DFT results

Within OFR2, monoclinic PtSSe3Zr (space group Pm) (remark: doubtful) is found to have an electron effective mass of 0.48 m_0. rhombohedral KPSr (space group R-3m) was studied in SOGGA, where its electron effective mass equals 0.22 m_0. Within r2SCAN+rVV10, rhombohedral CdGe3I8 (space group R-3m) is found to have an electron effective mass of 0.34 m_0. Within r²SCAN, triclinic Br3Cl2ILi6 (space group P1) is found to have an electron effective mass of 0.43 m_0. orthorhombic Se2TeZn3 (space group C222) was studied in PBEsol, where its electron effective mass equals 0.09 m_0. monoclinic ordered In0.5Al0.5S (space group C2/c) was studied in AK13, where its electron effective mass equals 0.24 m_0. Within r2SCAN+rVV10, monoclinic LaLiNaScTe4 (space group P2/m) (remark: doubtful) is found to have an electron effective mass of 0.54 m_0. tetragonal Mg2Pb2SeTe3 (space group P-4m2) was studied in LDA (remark: doubtful), where its electron effective mass equals 0.62 m_0. Within r²SCAN, monoclinic Ca2Cs4STe3 (space group Cm) is found to have an electron effective mass of 0.32 m_0. Within SCAN+rVV10, monoclinic As2GeMg2P2Sn (space group C2) is found to have an electron effective mass of 0.13 m_0. trigonal Be4Cd2S3Se3 (space group P3m1) was studied in r²SCAN, where its electron effective mass equals 0.31 m_0. Within mTASK, trigonal ordered ZnSe0.25Te0.75 (space group P3m1) is found to have an electron effective mass of 0.19 m_0. Within HLE17, monoclinic Ag2BrCl5Pb2 (space group Cm) (remark: doubtful) is found to have an electron effective mass of 0.93 m_0. K2LiI2Br (space group Immm) was studied in PBEsol, where its electron effective mass equals 0.33 m_0. monoclinic Ba2NbO6Sb (space group C2/m) was studied in SCAN+rVV10 (remark: doubtful), where its electron effective mass equals 0.49 m_0. Within TM, tetragonal LuNbO8Si2 (space group I-4m2) (remark: doubtful) is found to have an electron effective mass of 2.18 m_0.